2H-ScCuO2 (space group P63/mmc) | GGA-PBEsol | lowest q = 0 optical phonon frequency ν_opt (minus sign if imaginary) 52.08 1/cm | lattice thermal conductivity (κxx + κyy + κzz)/3 at room temperature 16.78 W m⁻¹ K⁻¹ | 300 K lattice thermal conductivity (LTC) transverse to the c axis 14.80 W m⁻¹ K⁻¹ | lattice thermal conductivity κL along c at room temperature 20.74 W m⁻¹ K⁻¹ | orientation-averaged phonon thermal conductivity at room temperature for isotopically pure material 17.06 W m⁻¹ K⁻¹
tetragonal Cu1 Ga1 Hg2 Se4 (space group I-42m) | r²SCAN | lowest q = 0 optical phonon frequency ν_opt (minus sign if imaginary) 32.02 1/cm | lattice thermal conductivity (κxx + κyy + κzz)/3 at room temperature 1.161 W m⁻¹ K⁻¹ | 300 K lattice thermal conductivity (LTC) transverse to the c axis 1.357 W m⁻¹ K⁻¹ | orientation-averaged phonon thermal conductivity at room temperature for isotopically pure material 1.168 W m⁻¹ K⁻¹